| formula | space group | case | theory | remark | result |
|---|---|---|---|---|---|
| cubic intermetallic WCr4Ga | F-43m | Cu_Cr, site fraction 1/16 | rev-vdW-DF2 | - | density of states N(E) averaged over approximately EF ± 0.4 eV 0.759 states/eV per atom |
| Ba2CuZnO4 | P4/mmm | - | PBEsol | - | density of states N(E) averaged over approximately EF ± 0.4 eV 0.097 states/eV per atom |
| tetragonal NiRbC2N2Cl | I4/mmm | - | r2SCAN+rVV10 | - | maximum local spin moment 1.628 μ_B |
| orthorhombic intermetallic Sc5Rh6Ga | Immm | - | PBEsol | - | bulk modulus 162 GPa |
| monoclinic Ga2In2SSe3 | Pm | - | r2SCAN+D3(BJ) | - | orientationally averaged effective hole mass (harmonic average) 0.310 mₑ |
| Pd2AuSn4 | R-3m | (0001) surface, 9.2 Å film | r2SCAN | - | E_surf 0.87 J m⁻² |
| rhombohedral KICl2 | R-3m | neutral I_Cl, 28 atoms per supercell, pure elements as reference | LDA | doubtful: it includes the strain energy of another functional's geometry | defect formation energy 0.32 eV |
| (11-20) trigonal PtRbO6I surface | P312 | 5.2 Å thick film | TM | - | ionisation energy 5.84 eV |